Compound, Symmetry, Method, Result
tetragonal Se5Y4 (001) surface, I4/m, r2SCAN meta-GGA, "Ead (intact H2, r2SCAN) -0.17 eV"
tetragonal Au4Pd3Th, P4mm, r2SCAN meta-GGA, density 15.29 g/cc; E_compound − E_competing phases 53 meV per atom; cohesive energy per atom 4.47 eV atom⁻¹; D(EF) 0.21 per eV per atom